We ran r2SCAN+rVV10 on the Rb2KI2(01-12) surface (P3m1) and found that its surface formation energy is 0.15 J m-2.